{"compound": "C24H22Cu2I2N4", "space_group": "P-1", "method": "r²SCAN with spin–orbit coupling", "electronic band gap at the r2SCAN+SOC level [eV]": 2.15}
{"compound": "Y2InNpO8", "space_group": "Cmmm, orthorhombic", "method": "r²SCAN with spin–orbit coupling", "electronic band gap at the r2SCAN+SOC level [eV]": 0.92}
{"compound": "KCdGeBr5", "space_group": "C2/c, monoclinic", "method": "r²SCAN with spin–orbit coupling", "electronic band gap at the r2SCAN+SOC level [eV]": 2.47}
{"compound": "Cu2S", "space_group": "Pn-3m", "method": "r²SCAN with spin–orbit coupling", "electronic band gap at the r2SCAN+SOC level [eV]": 1.58, "experiment": "Cu2S (chalcocite, P21/c): band gap 1.2 eV (direct)"}
{"compound": "Cd3PCl3", "space_group": "P-3m1, trigonal", "method": "r²SCAN with spin–orbit coupling", "electronic band gap at the r2SCAN+SOC level [eV]": 2.40, "experiment": "Cd3PCl3 (phase not stated): optical gap 2.7 eV (UV-visible absorption)"}
{"compound": "Rb3K4NaCl8", "space_group": "R-3m, rhombohedral", "method": "r²SCAN with spin–orbit coupling", "electronic band gap at the r2SCAN+SOC level [eV]": 5.62}
{"compound": "Ag2Ga2TeSe3", "space_group": "C2, monoclinic", "method": "r²SCAN with spin–orbit coupling", "electronic band gap at the r2SCAN+SOC level [eV]": 0.78}
{"compound": "Ba6PdS5", "space_group": "C2/m, monoclinic", "method": "r²SCAN with spin–orbit coupling", "electronic band gap at the r2SCAN+SOC level [eV]": 1.87}
{"compound": "HgTcO4F", "space_group": "C2/m, monoclinic", "method": "r²SCAN with spin–orbit coupling", "electronic band gap at the r2SCAN+SOC level [eV]": 2.61}
{"compound": "Li2PbGeCl6", "space_group": "R3", "method": "r²SCAN with spin–orbit coupling", "electronic band gap at the r2SCAN+SOC level [eV]": 3.50}
{"compound": "Sr3BiP", "space_group": "Pnma, orthorhombic", "method": "r²SCAN with spin–orbit coupling", "electronic band gap at the r2SCAN+SOC level [eV]": 0.89}
{"compound": "Tl3OF", "space_group": "P21/m", "method": "r²SCAN with spin–orbit coupling", "electronic band gap at the r2SCAN+SOC level [eV]": 0.74}
{"compound": "C11H13BrN2O2S2", "space_group": "P-1, triclinic", "method": "r²SCAN with spin–orbit coupling", "electronic band gap at the r2SCAN+SOC level [eV]": 2.28}
{"compound": "In3SbSe6", "space_group": "P21/m", "method": "r²SCAN with spin–orbit coupling", "electronic band gap at the r2SCAN+SOC level [eV]": 0.77}
{"compound": "SrPH", "space_group": "P21/m", "method": "r²SCAN with spin–orbit coupling", "electronic band gap at the r2SCAN+SOC level [eV]": 1.04}
{"compound": "C16H15NO2", "space_group": "P-1, triclinic", "method": "r²SCAN with spin–orbit coupling", "electronic band gap at the r2SCAN+SOC level [eV]": 2.41}
{"compound": "CsLi2TlBr6", "space_group": "P1, triclinic", "method": "r²SCAN with spin–orbit coupling", "electronic band gap at the r2SCAN+SOC level [eV]": 1.75}
{"compound": "KNaTl2Cl8", "space_group": "I-4, tetragonal", "method": "r²SCAN with spin–orbit coupling", "electronic band gap at the r2SCAN+SOC level [eV]": 2.57}
{"compound": "Ca2LaAgSe4", "space_group": "P2/m, monoclinic", "method": "r²SCAN with spin–orbit coupling", "electronic band gap at the r2SCAN+SOC level [eV]": 1.30}
{"compound": "Fr2Ga2Sb2O7", "space_group": "P-3m1, trigonal", "method": "r²SCAN with spin–orbit coupling", "electronic band gap at the r2SCAN+SOC level [eV]": 3.94}
{"compound": "CaZn2(OH)6·2H2O", "space_group": "P21/c", "method": "r²SCAN with spin–orbit coupling", "electronic band gap at the r2SCAN+SOC level [eV]": 4.09}
{"compound": "C22H20N4O6", "space_group": "P-1, triclinic", "method": "r²SCAN with spin–orbit coupling", "electronic band gap at the r2SCAN+SOC level [eV]": 2.53}
{"compound": "Sb2PoSe2", "space_group": "R3m, rhombohedral", "method": "r²SCAN with spin–orbit coupling", "electronic band gap at the r2SCAN+SOC level [eV]": 0.00}
{"compound": "nitronium nitrate (N2O5)", "method": "r²SCAN with spin–orbit coupling", "electronic band gap at the r2SCAN+SOC level [eV]": 1.63}
{"compound": "La2HgS4", "space_group": "C2/m, monoclinic", "method": "r²SCAN with spin–orbit coupling", "electronic band gap at the r2SCAN+SOC level [eV]": 2.48}
{"compound": "C5H7NO3", "space_group": "Fdd2, orthorhombic", "method": "r²SCAN with spin–orbit coupling", "electronic band gap at the r2SCAN+SOC level [eV]": 3.99}
{"compound": "ZnGe(SO4)3", "space_group": "R3c", "method": "r²SCAN with spin–orbit coupling", "electronic band gap at the r2SCAN+SOC level [eV]": 3.67}
{"compound": "C8H6BCl2N", "space_group": "P-1, triclinic", "method": "r²SCAN with spin–orbit coupling", "electronic band gap at the r2SCAN+SOC level [eV]": 3.08}
{"compound": "C18H14Te", "space_group": "C2/c, monoclinic", "method": "r²SCAN with spin–orbit coupling", "electronic band gap at the r2SCAN+SOC level [eV]": 2.56}
{"compound": "Bi3Ga5O12", "space_group": "Ia-3d, cubic", "method": "r²SCAN with spin–orbit coupling", "electronic band gap at the r2SCAN+SOC level [eV]": 3.06}
{"compound": "Al2P4S13", "space_group": "P-1", "method": "r²SCAN with spin–orbit coupling", "electronic band gap at the r2SCAN+SOC level [eV]": 2.68}
{"compound": "BaPtH4", "space_group": "Immm, orthorhombic", "method": "r²SCAN with spin–orbit coupling", "electronic band gap at the r2SCAN+SOC level [eV]": 2.27}